Simulation summary

compound & space group & functional & theoretical bandgap [eV] & measured \\
\hline
Mg3ZnSi2O8 & R-3m & HSE06@PBE & 5.47 & - \\
rhombohedral PtFe & R-3m & revTPSS & 0.00 & PtFe (P4/mmm): band gap = 0 eV (metallic, no gap) \\